{"formula": "a-SiO₂/4H-SiC insulator-semiconductor interface", "xc": "r2SCAN with hybrid band edges", "remark": "a learned potential made the glass", "valence band offset (barrier for holes) [eV]": 3.52, "experiment": "the interface of SiO2 with SiC (4H): valence band offset = 2.9 eV (SiC's edge is the higher, (0001) face, internal photoemission)"}
{"formula": "monolayer WSe₂ stacked on monolayer HgI₂", "xc": "r2SCAN+rVV10 with HSE06 band edges", "conduction band discontinuity ΔEc (positive if higher in WSe₂) [eV]": 0.349}
{"formula": "R-3m NaYS2(10-14) on Fm-3m BaS(100)", "xc": "r2SCAN+rVV10", "interfacial work of separation [J/m2]": 0.430, "shortest interatomic distance across the interface [Å]": 2.98, "interface dipole Δ [eV]": 0.855}
{"formula": "cubic ZrW₂ (100)/orthorhombic TiP₂S₆ (100)", "xc": "r2SCAN+rVV10 with HSE06 band edges", "remark": "this method failed a lab check: a barrier's change between two metals on one substrate", "n-type barrier height [eV]": 0.648, "p-type barrier height [eV]": 1.68}
{"formula": "tetragonal MnF₂ (100)/cubic Ge (110) stack", "xc": "r2SCAN+rVV10", "interfacial work of separation [J/m2]": 0.602, "shortest interatomic distance across the interface [Å]": 1.94, "interface dipole Δ [eV]": -0.205}
{"formula": "a-Al₀.₅Hf₀.₅O₁.₀₇N₀.₄₆/GaN insulator-semiconductor interface", "xc": "dielectric-dependent PBE0", "remark": "a learned potential made the glass", "computed Eg (insulator) [eV]": 4.77}
{"formula": "ruthenium in copper at 450 K", "xc": "r2SCAN", "intergranular segregation free energy [eV]": -0.175, "E_seg at the most stable site [eV]": -0.251, "volume change per dissolved impurity atom [Å3]": 3.06}
{"formula": "hexagonal C (0001)/cubic TiN (100) stack, coincidence cell 2", "xc": "r2SCAN+rVV10", "interfacial work of separation [J/m2]": 0.575, "shortest interatomic distance across the interface [Å]": 2.79, "Φ(C) − Φ(TiN) [eV]": 1.33}